r²SCAN gives InCr2Te4 (Fd-3m) a crystallographic density D_x of 5.89 g/cm3, an E_compound − E_competing phases of 15 meV per atom, an E_coh per atom of 3.09 eV/atom and a N(E_F) of 0.33 per eV per atom.

r²SCAN predicts that LiLa2AuO6 (P21/c) has a calculated smallest direct gap of 2.38 eV.

r²SCAN gives TaVSi (Pnma) a r2SCAN electron-phonon resistivity at 300 K in the lowest-resistivity direction of 20.14 μΩ·cm, a r2SCAN electrical resistivity anisotropy ratio (max/min) of 1.69, a ρ_ph(77 K) from Ziman's formula with r2SCAN of 2.97 μΩ·cm, a temperature coefficient of the phonon-limited resistivity at 300 K in r2SCAN of 0.392 % per K, a Drude mean free time of electrons at 300 K from the r2SCAN functional of 18.3 fs and a Drude plasma frequency calculated with r2SCAN of 3.25 eV.

r²SCAN gives TiNbC2 (I41/amd) a calculated band-gap energy of 0.0 eV.